Simulation summary

When trigonal C₄Ge₃Pb (space group P3m1) is calculated with rev-vdW-DF2, the volume is 16.8 Å³/atom.
When orthorhombic Al₄GaIn₂P₇ (space group Imm2) ((001) in-plane biaxial strain of +1%) is calculated with MACE-MPA-0 (machine-learned potential), the volume is 22.5 Å³/atom.
When cubic LiMgSn (space group F-43m) is calculated with DFT (PBEsol), the formation energy is -0.12 eV/atom.
We ran DFT (r2SCAN) on cubic BaO₃Zr (space group Pm-3m) ([110] axis strained uniaxially by -2.4%) and found that its electron effective mass is 0.49 m_e.
We ran SCAN on trigonal BGa₂N₄Y (space group P3m1) (in the ScGa₂BN₄ lattice) and found that its computed band gap is 2.26 eV.
We ran DFT (PBEsol) on A15 Mo₃Si (space group Pm-3n) and found that its density is 9.131 g/cm³, its mean distance to the nearest neighbour is 2.503 Å, its lattice constant a is 4.862 Å and its mean distance from the Mo site to its 14 nearest neighbours is 2.825 Å. Experimentally, it has a density of 8.968 g/cm³ (X-ray) and a = 4.89 Å (cubic).
When α-quartz SiO2 (space group P3221) is calculated with DFT (PBE), the electron effective mass is 0.50 m_e. Measurements on SiO2 (amorphous) find an electron mass of 0.5 m_e (film, tunnelling effective mass, thermally grown thin oxide, Fowler-Nordheim tunnelling).
When rhombohedral C₂SiZr (space group R3m) is calculated with PET-OMat-S (machine-learned potential) (remark: without LO-TO splitting), the highest zone-center phonon is 750 cm-1.
When monoclinic Al₂BGaN₄ (space group Pm) is calculated with HSEsol, the computed smallest direct gap is 5.016 eV.
We ran PET-OMat-S (machine-learned potential) on Co3Au (space group Pm-3m) (+3% uniaxial strain along [111]) and found that its energy relative to the unstrained cell is 9.601 meV/atom and its uniaxial stress, positive in tension is 7.949 GPa.
We ran DFT (LDA) on 3R-MoSe₂ and found that its volume is 19.3 Å³/atom.
We ran DFT (r2SCAN) on cubic MgO₈Sc₄Zn (space group F-43m) ([001] axis strained uniaxially by -2.4%) and found that its density is 3.965 g/cm³, its mean distance to the nearest neighbour is 2.041 Å, its shortest distance from Sc to its first shell of neighbours is 2.095 Å, its longest distance from Sc to its first shell of neighbours is 2.124 Å and its mean transverse strain is 0.813 %.
When rock-salt CdTe (space group Fm-3m) is calculated with DFT (PBEsol), the density of states within about 0.2 eV of the Fermi level is 0.440 states/eV per atom and the mean Fermi velocity is 6.065 10⁵ m/s.
We ran DFT (LDA) on rhombohedral ordered InSe₀.₅S₀.₅ (space group R3m) and found that its volume is 26.1 Å³/atom.
We ran PBE+U on monoclinic Ni₂O₈Pb₃ (space group C2) and found that its volume is 13.1 Å³/atom.
We ran DFT (PBEsol) on orthorhombic ordered Ge₀.₂₅Si₀.₇₅O₂ (space group Immm) ((010) in-plane biaxial strain of +3%) (remark: without LO-TO splitting) and found that its highest zone-center phonon is 855 cm-1.